{"compound": "Zn-O bond-breaking step in the etching of In, Ga, Zn or Sn oxide (e.g. IGZO or ITO, modeled by the Zn(OH)(H2O)2-OSn(OH)3 cluster) by aqueous HF2⁻", "system": "1 M etchant, 3 more waters treated explicitly, bond from the metal to the incoming group forms first", "method": "ωB97M-V/SMD//B3LYP-D4", "remark": "this method missed its lab check; the metal has fewer neighbors than in many solids, so may react far more easily than its film; the metal may hold too few waters; ωB97M-V's barriers on metals are below measured ones; forms with a further bridge, which can be much lower, were left out", "Δ‡G at 25 °C (greatest increase from the reactants or any preceding local minimum) [kJ/mol]": 33.8, "per-bond log10 TST rate (rate in s⁻¹) for 1 M etchant at T = 25 °C": 6.9}
{"compound": "a free-standing (100) film of 12 cation layers cut from polar orthorhombic (Pmn21) HfO2", "system": "indexed on a 3.4 × 5.1 × 3.8 Å cell, bare", "method": "r2SCAN+rVV10", "remark": "not checked against measurements; the k-mesh can miss a band edge", "bulk-referenced electron affinity (average of the two surfaces) [eV]": 1.46}
{"compound": "XeF2 adsorbed on bare InP(110)", "system": "coverage 0.68 per nm², reacted: split into Xe (unbound), F (on P) and F (on In), 2 Xe-F bonds opened", "method": "RPBE-D3//r2SCAN+rVV10", "remark": "the same calculation in r2SCAN+rVV10 missed its lab check; other products may be lower", "reactive chemisorption energy, gas-phase reference (negative = exothermic) [eV]": -4.65}
{"compound": "formation of trigonal bipyramidal [Ce(OH)4(H2O)] (singlet) from distorted octahedral [Ce(OH)4(H2O)2] (singlet) in water", "system": "water gained or lost referenced to the liquid", "method": "ωB97M-V/SMD//B3LYP-D4 with no outer waters", "remark": "not checked against measurements", "ΔG° at 25 °C [kJ/mol]": 9.0}
{"compound": "Mo3Al", "space_group": "#223", "system": "H_{i} center, H at its most stable position, relative to H2 gas", "method": "PBEsol on rescaled r2SCAN geometries", "remark": "not checked against measurements", "solution energy E_sol excluding zero-point energy [eV]": 0.30, "ΔE_sol (with r2SCAN ZPE correction) [eV]": 0.39}
{"compound": "zinc-blende SiGe", "system": "P_{Si} center, an ordered alloy, charge +1, atom: Ge with 1 P at 2.41 Å and 3 Si at 2.41 Å, 2.4 Å from the defect", "method": "r2SCAN ΔSCF", "remark": "such values missed their lab check; metastable, as the same atoms form a lower defect; one k-point can split like atoms by about 0.3 eV", "Ge 2p core-level shift (CLS) referenced to the ideal bulk crystal [eV]": 0.69, "initial-state contribution to the Ge 2p core-level shift relative to the perfect crystal [eV]": 0.67, "core-hole screening component of the germanium 2p XPS chemical shift vs. the defect-free crystal [eV]": 0.02}
{"compound": "native oxide of tungsten, modeled as amorphous WO3 with 4.1 OH per nm²", "system": "reaction Hf(MeCp)2Me(OMe) → Hf(MeCp)2(OMe)* + Me* (Hf(MeCp)2Me(OMe) = methoxo(methyl)bis(methylcyclopentadienyl)hafnium), surface cell area 1.46 nm², p = 10 Pa", "method": "transition-state theory on rev-vdW-DF2//r2SCAN+rVV10", "remark": "this method missed its lab check on sticking probabilities; a lower path may exist; one patch of a glass that a learned potential made; with estimated vibrations", "base-10 logarithm of the unimolecular rate constant from the adsorbed state in s⁻¹ at 250 °C": 0.3}
{"compound": "amorphous Si3N4 with 4.3 F and 4.3 NH per nm²", "system": "band of the N-H stretch of NH bonded to two Si (3 modes per cell), in-plane cell area of 1.2 nm²", "method": "r2SCAN+rVV10", "remark": "such values missed their lab check in r2SCAN+rVV10; one small patch, and a learned potential made the glass", "intensity-weighted average harmonic wavenumber [cm^-1]": 3551, "anharmonic vibrational frequency in the Morse approximation [cm^-1]": 3393, "harmonic wavenumber ν̃ of the deuterated analogue (D instead of H) [cm^-1]": 2598}